## HfO$_{2}$ (hafnium oxide), Hf PKA, monoclinic baddeleyite structure, axes a < b < c, β = 99°, bonded to 7 O, 192-atom cell at 0 K, kicked along [0.39 -0.19 -1], 57° from pointing at a bonded neighbour, on a line that passes 1.2 Å from the O atom 3.5 Å ahead, one trajectory after a recoil of 46.9 eV
r2SCAN molecular dynamics results
final number of hafnium vacancies (V_Hf): 1
final number of oxygen vacancies (V_O): 1
number of displaced atoms remaining (interstitial, off-site or antisite): 4
N$_{repl}$ (same-species replacements): 2
final PKA displacement: 3.8 Å